{"formula": "a (111) superlattice of perovskite CaTiO3 and CaZrO3", "case": "2 and 2 cation planes in turn, stress-free, space group Pc, pseudocubic axes a ≤ b ≤ c", "xc": "DFT (PBEsol)", "remark": "the same calculation in PBEsol on the r2SCAN+rVV10 structure missed its lab check", "electronic contribution to the permittivity along a": 5.36, "high-frequency dielectric constant along b": 5.41, "ε∞ along c": 5.41}
{"formula": "rutile TiO2 with 2 In for Ti and 1 Mo for Ti in 16 formula units", "case": "lowest arrangement found, stress-free, space group P1, the ideal rutile cell's axes a ≤ b", "xc": "DFT (LDA)", "remark": "the same calculation in PBEsol on the r2SCAN+rVV10 structure missed its lab check; the rutile cell can't hold a distortion that may lower it", "electronic contribution to the permittivity along a": 6.92, "high-frequency dielectric constant along b": 6.90, "ε∞ along c": 7.95}
{"formula": "perovskite BaTiO3 with 4 K for Ba and 4 Ta for Ti in 8 formula units", "case": "one quasi-random cell, stress-free, space group Cc, pseudocubic axes a ≤ b ≤ c", "xc": "PBEsol on r2SCAN+rVV10 geometries", "remark": "this method missed its lab check", "electronic contribution to the permittivity along a": 5.64, "high-frequency dielectric constant along b": 5.51, "ε∞ along c": 5.51}
{"formula": "TiO2 in the rutile structure with Sr on 1 of the Ti sites and 1 O site left vacant in 12 formula units", "case": "lowest arrangement found, stress-free, space group P1, the ideal rutile cell's axes a ≤ b", "xc": "DFT (PBEsol)", "remark": "the same calculation in PBEsol on the r2SCAN+rVV10 structure missed its lab check; the rutile cell is probably only metastable; the rutile cell is partly reconstructed; the rutile cell can't hold a distortion that may lower it", "electronic contribution to the permittivity along a": 6.14, "high-frequency dielectric constant along b": 6.26, "ε∞ along c": 6.60}
{"formula": "SrHfO3 (perovskite, 8 f.u. cell, 6 Sn in place of Hf)", "case": "one quasi-random cell, stress-free, space group P-1, pseudocubic axes a ≤ b ≤ c", "xc": "DFT (LDA)", "remark": "the same calculation in PBEsol on the r2SCAN+rVV10 structure missed its lab check", "electronic contribution to the permittivity along a": 4.32, "high-frequency dielectric constant along b": 4.35, "ε∞ along c": 4.33}
{"formula": "a (101) superlattice of rutile TiO2 and HfO2", "case": "1 and 3 cation planes in turn, stress-free, space group Pc, the ideal rutile cell's axes", "xc": "DFT (PBEsol)", "remark": "the same calculation in PBEsol on the r2SCAN+rVV10 structure missed its lab check", "electronic contribution to the permittivity along a": 4.94, "high-frequency dielectric constant along b": 5.03, "ε∞ along c": 5.65}
{"formula": "(Zn + Sb)-doped rutile TiO2 (16-f.u. cell, Ti sites substituted with 1 Zn and 2 Sb)", "case": "lowest arrangement found, stress-free, space group P1, the ideal rutile cell's axes a ≤ b", "xc": "PBEsol on r2SCAN+rVV10 geometries", "remark": "this method missed its lab check; the rutile cell can't hold a distortion that may lower it; its symmetry isn't settled", "electronic contribution to the permittivity along a": 6.60, "high-frequency dielectric constant along b": 6.62, "ε∞ along c": 7.80}
{"formula": "perovskite CaTiO3 with 2 Na for Ca and 2 Nb for Ti in 8 formula units", "case": "one quasi-random cell, stress-free, space group P1, pseudocubic axes a ≤ b ≤ c", "xc": "DFT (PBEsol)", "remark": "the same calculation in PBEsol on the r2SCAN+rVV10 structure missed its lab check", "electronic contribution to the permittivity along a": 6.01, "high-frequency dielectric constant along b": 5.95, "ε∞ along c": 5.77}
{"formula": "perovskite SrZrO3:La,Li (1 La_Sr + 1 Li_Sr per 8 f.u.)", "case": "lowest arrangement found, stress-free, space group Pm, pseudocubic axes a ≤ b ≤ c", "xc": "DFT (PBEsol)", "remark": "the same calculation in PBEsol on the r2SCAN+rVV10 structure missed its lab check", "electronic contribution to the permittivity along a": 4.71, "high-frequency dielectric constant along b": 4.67, "ε∞ along c": 4.67}
{"formula": "SrHfO3-based perovskite alloy with 1 In on the Hf sublattice and 1 F on the O sublattice per 8 formula units", "case": "lowest arrangement found, stress-free, space group P1, pseudocubic axes a ≤ b ≤ c", "xc": "DFT (PBEsol)", "remark": "the same calculation in PBEsol on the r2SCAN+rVV10 structure missed its lab check", "electronic contribution to the permittivity along a": 4.35, "high-frequency dielectric constant along b": 4.35, "ε∞ along c": 4.26}
{"formula": "BaTiO3-based perovskite alloy with 1 Y on the Ba sublattice and 1 Al on the Ti sublattice per 8 formula units", "case": "one quasi-random cell, stress-free, space group Cm, pseudocubic axes a ≤ b ≤ c", "xc": "DFT (PBEsol)", "remark": "the same calculation in PBEsol on the r2SCAN+rVV10 structure missed its lab check", "electronic contribution to the permittivity along a": 6.01, "high-frequency dielectric constant along b": 6.01, "ε∞ along c": 5.65}
{"formula": "rutile TiO2 with 1 Dy for Ti and 1 F for O in 16 formula units", "case": "lowest arrangement found, stress-free, space group Cm, the ideal rutile cell's axes a ≤ b", "xc": "DFT (PBEsol)", "remark": "the same calculation in PBEsol on the r2SCAN+rVV10 structure missed its lab check; the rutile cell can't hold a distortion that may lower it", "electronic contribution to the permittivity along a": 6.62, "high-frequency dielectric constant along b": 6.59, "ε∞ along c": 7.89}